[harmonic transition-state theory on RPBE//rev-vdW-DF2] SiH2Cl2(ads) → SiH2Cl(ads) + Cl(ads) on Si-terminated PtSi(011), axes b < a < c, at an Pt precoverage of 17.7 nm⁻², supercell area of 1.58 nm² (remark: an adsorbed state may be short-lived; it may split as it lands; the path may rise further; only an estimate, as no saddle converged; further bonds break past the saddle; the reactant is unbound in this method, so this means little): log10 of the forward rate constant in s⁻¹ (200 °C) = 11.6, log10 of the forward rate constant in s⁻¹ (300 °C) = 11.7, log10 of the forward rate constant in s⁻¹ (400 °C) = 11.8
[TASK] Si on Ga's site with added H near the interface of Al2O3 on Al0.25Ga0.75N(0001), 3.4 Å into the Al0.25Ga0.75N from interface 1, the Ga face, (0001), of Al0.25Ga0.75N against Al2O3 (remark: one site in one model; shallow levels aren't counted; the passivant doesn't stay bonded at the defect): stable charge with the Fermi level at the VBM of Al0.25Ga0.75N = 2 e, stable charge with the Fermi level at the CBM of Al0.25Ga0.75N = 0.00 e
[r2SCAN+rVV10] amorphous InGaZnO4 with 6.9 OH/nm², band of the O-H stretch of OH bonded to Ga and In (2 modes per cell) at the reacting site before the step O-H* + O-AlCl2* → (O)2AlCl* + HCl (earlier: AlCl3 monomer binds at O-H and loses Cl as HCl), 1.2 nm² surface cell (remark: not checked against measurements; one small patch, and a learned potential made the glass; other bonds also changed, which the equation doesn't show): infrared intensity (per cell, field normal to the surface) = 40 km/mol
[DFT-r2SCAN] 4H-SiC [P63mc], N on C's site next to a vacancy of Si, on the hexagonal site of C and the quasi-cubic site of Si, net spin 1 μB at charge 0 and 2 μB at charge -1 (remark: may be a broken-symmetry spin state): mass-weighted displacement ΔQ between the charge states (0/-1) = 0.62 amu^½ Å, largest displacement of an atom between the charge states (0/-1) = 0.06 Å